| Compound | Space group | System | Theory | Remark | Result |
|---|---|---|---|---|---|
| O3W | P2_12_12_1 | substitutional S on the O site (site 3 of 3), site fraction 1/24 | MS0 | doubtful: it includes the strain energy of another functional's geometry | substitutional energy 3.71 eV |
| AlCrMn2 | P4/mmm | (110) surface, 6.0 Å thin film | DFT-PBEsol | doubtful | average nearest-neighbor distance 2.408 Å; slab thickness d between the centres of the outermost atoms 4.622 Å; shortest nearest-neighbor distance 2.349 Å |
| CaGe2MnPd | I-4m2 | (100) surface, 6.2 Å thin film | MS0 | - | D(E) averaged from about 0.2 eV below to about 0.2 eV above E_F 0.448 states/eV per atom; spin polarisation in the vicinity of the Fermi level 21.31 %; highest spin moment of any atom 3.951 μ_B |
| Cs2Ga3 | I4/mmm | (101) surface, 5.8 Å thin film | hybrid DFT (HSE06) | - | calculated direct gap E_g,dir 0.666 eV |
| Zr2Ti3NbN6 | P3m1 | Bi substituting for Zr (site 1 of 2), 1 in 8 | DFT-PBEsol | - | substitutional energy 7.77 eV |
| Ca2CuNiSn4 | Amm2 | (010) surface, 10.9 Å thin film | BEEF-vdW | - | D(E) averaged from about 0.2 eV below to about 0.2 eV above E_F 0.480 states/eV per atom |
| BiNi | Cmcm | (100) surface, 5.5 Å thin film | r²SCAN+rVV10 | - | surface energy σ 1.01 J/m² |
| Ga2Al3P4As | Imm2 | - | hybrid DFT (HSE06) | - | enthalpy of formation -0.62 eV atom⁻¹ |
| Pd5Ti3 | P4/mmm | substitutional W on the Pd site (next to 5 Pd and 5 Ti), site fraction 1/20 | rMS-RPBEl | doubtful: it includes the strain energy of another functional's geometry | substitutional energy 3.05 eV |
| Ge4SSe2Te | - | substitutional P on the Se site (site 1 of 2) in a sheet, site fraction 1/8 | DFT (r2SCAN) | doubtful: it relaxed to a cell whose proportions differ from the given one's by over 8% | net μ_spin per cell 0.500 μ_B; highest spin moment of any atom 0.065 μ_B |
| GeNb8 | Fmmm | neutral Ge on the Nb site (next to 2 Ge and 12 Nb), calculated in a cell of 36 atoms | HSEsol | - | D(E) averaged from about 0.4 eV below to about 0.4 eV above E_F 0.724 states/eV per atom |
| AgInSe2 | R-3m | substitutional W on the In site, site fraction 1/7 | DFT (r2SCAN) | - | a-axis length 3.971 Å; unit-cell parameter c 19.68 Å; ⟨d⟩ from the doped site to its 6 NNs 2.571 Å; atomic volume change ΔΩ/Ω_0 -0.725 % |